At the PBEsol+DMFT level, the (112̄0) surface plane of HfNi₂As₂ [P3̄m1, #164] (3.9 Å film) shows a long-time d-shell moment in the paramagnet (maximum over sites) of 0.166 Bohr magnetons, a largest instantaneous d-shell magnetic moment of 1.016 Bohr magnetons and a quasiparticle mass enhancement factor m*/mb of 1.430.
According to DFT-PBEsol, the (10-11) surface of Pt3Ag2 [R-3m] (7.2 Å film) has a surface energy per unit area of 1.9 J/m².
According to PET-OMAD-S (machine-learned potential), the (100) surface plane of ScSbTe [I4/mmm, #139] (10.3 Å film) has a surface energy per unit area of 0.7 J/m².
According to DFT-r2SCAN, Hf₂Zr₂Pt₃Au [I4mm, #107] has a formation enthalpy of -0.8 eV atom⁻¹.
According to DFT-r2SCAN, CaMg₃Cu₃ [P6₃/m, #176] has a formation enthalpy of 0.0 eV atom⁻¹.
According to DFT-r2SCAN, a Zr-for-Y substitution (ZrY) (10-fold site) in Y₃Pd₂ [R3̄, #148] (1 in 18) has a DOS within ~0.4 eV of EF of 0.960 states/eV per atom.
At the DFT-r2SCAN level, Ge4Sn4Se3STe4 [Pm] (remark: doubtful: it includes the strain energy of another functional's geometry) shows a formation enthalpy of -0.2 eV atom⁻¹.
At the DFT-r2SCAN level, the (101̄0) surface plane of Ti₃N [R3̄c, #167] (4.4 Å film) shows an E_vac − EF of 3.3 eV.
According to HSE12, Ta₆W₅Co [Immm, #71] has a calculated energy band gap of 0.0 eV.
At the DFT-HSE06 level, Hf₃WPd₄Si₄ [Pm, #6] shows an average volume per atom of 16 Å3/atom.
According to DFT-PBEsol, Mg₄ZnSTe₂Se₂ [P1, #1] has a strong optical absorption onset E_onset at 10 μm⁻¹ of 3.271 eV, a reflectance R at λ = 589 nm of 22.04 %, a RI at 589 nm of 2.769, an extinction coefficient at 589 nm of 0.014, a RI at 193 nm of 2.045 and an extinction coefficient at 193 nm of 1.997.
According to DFT-r2SCAN, an Y-for-Pd substitution (YPd) in Pd₂In₃ [P3̄m1, #164] (16.7% Y) has a DOS within ~0.4 eV of EF of 0.380 states/eV per atom.
According to DFT (LDA), Ta₄NiP [P4/mcc, #124] has a DOS within ~0.4 eV of EF of 0.738 states/eV per atom.
According to DFT-PBEsol, the (110) surface plane of Ca₂AuGa [P4/mmm, #123] (5.0 Å film) has a mean distance to the closest neighbouring atom of 2.940 angstrom, a slab thickness between the outermost nuclei of 2.855 angstrom and a shortest interatomic distance of 2.912 angstrom.
At the LAK level, Sc substituting for Nb in Li3NbO4 [I-43m] (1 in 4) (remark: doubtful: it includes the strain energy of another functional's geometry) shows a substitution energy of 3.5 eV.
At the DFT-r2SCAN level, Au substituting for Mg in MgC2 [P42/mnm] (25% Au) shows a calculated largest gap near EF of 1.584 eV and a calculated E_LUMO − E_HOMO of 0.000 eV.
According to SG4, Au substituting for Cu (next to 2 Al, 8 Cu and 2 Ni) in NiCu6Al [P4/mmm] (1 in 24) (remark: doubtful: it includes the strain energy of another functional's geometry) has a substitution energy of -0.1 eV.
At the r²SCAN+rVV10 level, a neutral S-on-Se antisite in SrGa2S2Se2 [Cccm] (42-atom cell, from the pure elements) shows a defect formation energy of -0.4 eV.
According to GAM, a neutral H interstitial defect (Hᵢ) in CdZn₆O₇ [C2, #5] (28-atom cell) has a calculated largest gap near EF of 0.854 eV and a calculated E_LUMO − E_HOMO of 0.000 eV.
At the rev-vdW-DF2 level, arsenopyrite-type RhP2 [P21/c] (remark: doubtful: it includes the strain energy of another functional's geometry) shows a formation enthalpy of -0.7 eV atom⁻¹.
According to DFT-PBEsol, a neutral B interstitial defect (Bᵢ) in Cr₄BiSe₈ [R3̄m, #166] (26-atom cell, from the pure elements) has a defect formation energy of 1.4 eV.
At the DFT-PBEsol level, Sn substituting for As (next to 4 In) in In6GaP4As3 [Cm] (1 in 9) shows a substitution energy of 1.4 eV.
According to MS1, ZnIn7 [Fm-3m] (remark: doubtful) has a DOS within ~0.4 eV of EF of 0.517 states/eV per atom.
At the DFT-PBEsol level, a (001) film of Pd2AuCu2 (about 9 Å thick ({110} on the underlying tetragonal axes), with Zn for the outermost Pd) shows a DOS within ~0.2 eV of EF of 0.408 states/eV per atom.